Calculated properties

| Formula | Space group | Case | Method | Electron affinity (EA) [eV] |
|---|---|---|---|---|
| SrSeO4 | P21/c | (001) surface, 6.9 Å film | mBEEF | 3.4 |